Compound  Case  Method  Remark  Result
substitutional nitrogen impurity (N_O) in low-density (5.53 g cm⁻³) amorphous InGaZnO<sub>4</sub>  O site originally coordinated by Ga (1.85 Å) and two Zn (1.87 and 1.97 Å)  HSE06  a learned potential made the glass; not checked against measurements, and a related check on crystals missed; one site in one model  reaction energy for filling the oxygen vacancy with ½N<sub>2</sub> (charge state 0 → -1, Fermi level at the CBM, negative if favorable) 1.01 eV; reaction energy for filling the oxygen vacancy with ½N<sub>2</sub> (charge state +2 → -1, Fermi level at the CBM, negative if favorable) 1.47 eV
Cl_O in amorphous In-Ga-Zn-O (In:Ga:Zn = 5:1:3)  O site originally coordinated by Zn (1.99 Å) and two In (2.05 and 2.09 Å)  HSE06 (relaxed in HSE06)  a learned potential made the glass; not checked against measurements; one site in one model  reaction energy for filling the oxygen vacancy with ½Cl<sub>2</sub> (charge state 0 → +1, Fermi level at the CBM, negative if favorable) -1.73 eV; reaction energy for filling the oxygen vacancy with ½Cl<sub>2</sub> (charge state +2 → +1, Fermi level at the CBM, negative if favorable) -1.81 eV
N on O's site in amorphous In-Ga-Zn oxide (In:Ga:Zn = 3:2:1)  at an O site originally bonded to Ga at 1.97 Å, In at 2.12 Å, In at 2.19 Å, In at 2.22 Å  r²SCAN  a learned potential made the glass; not checked against measurements, and a related check on crystals missed; one site in one model  reaction energy for filling the oxygen vacancy with ½N<sub>2</sub> (charge state 0 → -1, Fermi level at the CBM, negative if favorable) 0.57 eV; reaction energy for filling the oxygen vacancy with ½N<sub>2</sub> (charge state +2 → -1, Fermi level at the CBM, negative if favorable) 1.06 eV
N_O defect in a-In-Ga-O (In/Ga = 1/2)  O site originally coordinated by Ga (1.84 Å) and two In (2.11 and 2.19 Å)  HISS  a learned potential made the glass; not checked against measurements, and a related check on crystals missed; one site in one model  reaction energy for filling the oxygen vacancy with ½N<sub>2</sub> (charge state 0 → -1, Fermi level at the CBM, negative if favorable) -0.66 eV; reaction energy for filling the oxygen vacancy with ½N<sub>2</sub> (charge state +2 → -1, Fermi level at the CBM, negative if favorable) -2.75 eV
F_O in amorphous In-Ga-Zn-O (In:Ga:Zn = 2:1:2)  threefold O site in the pristine host, with Ga at 1.80 Å, Zn at 1.96 Å and In at 2.10 Å  DD-PBE0  a learned potential made the glass; not checked against measurements; one site in one model  reaction energy for filling the oxygen vacancy with ½F<sub>2</sub> (charge state 0 → +1, Fermi level at the CBM, negative if favorable) -3.49 eV; reaction energy for filling the oxygen vacancy with ½F<sub>2</sub> (charge state +2 → +1, Fermi level at the CBM, negative if favorable) -4.70 eV
Cl_O in amorphous In-Ga-Zn-O (In:Ga:Zn = 2:1:1)  at an O site with original In–O bond lengths of 2.02, 2.06 and 2.12 Å  HISS  a learned potential made the glass; not checked against measurements; one site in one model  reaction energy for filling the oxygen vacancy with ½Cl<sub>2</sub> (charge state 0 → +1, Fermi level at the CBM, negative if favorable) -0.74 eV; reaction energy for filling the oxygen vacancy with ½Cl<sub>2</sub> (charge state +2 → +1, Fermi level at the CBM, negative if favorable) -1.80 eV
Cl on O's site in amorphous In-Ga oxide (In:Ga = 1:1)  at an O site originally bonded to Ga at 1.84 Å, Ga at 1.84 Å, In at 2.18 Å  DD-PBE0  a learned potential made the glass; not checked against measurements; one site in one model  reaction energy for filling the oxygen vacancy with ½Cl<sub>2</sub> (charge state 0 → +1, Fermi level at the CBM, negative if favorable) -1.48 eV; reaction energy for filling the oxygen vacancy with ½Cl<sub>2</sub> (charge state +2 → +1, Fermi level at the CBM, negative if favorable) -1.92 eV
Cl on O's site in amorphous In-Ga-Zn oxide (In:Ga:Zn = 5:1:6)  at an O site originally bonded to In at 2.14 Å, In at 2.20 Å, In at 2.21 Å  DD-PBE0  a learned potential made the glass; not checked against measurements; one site in one model  reaction energy for filling the oxygen vacancy with ½Cl<sub>2</sub> (charge state 0 → +1, Fermi level at the CBM, negative if favorable) -1.41 eV; reaction energy for filling the oxygen vacancy with ½Cl<sub>2</sub> (charge state +2 → +1, Fermi level at the CBM, negative if favorable) -1.70 eV